Computed values

| crystal | symmetry | functional | result |
|---|---|---|---|
| LaTi3NbN5 | Pmmn | r2SCAN | calculated band gap 0.00 eV |
| Mg₂VB₅ | #166 | r2SCAN | largest atomic moment 0.83 μB; magnetisation 0.00 T; size of the spin polarisation at Fermi level 0.00 %; lead of parallel spins over the best other order -57 meV per magnetic atom |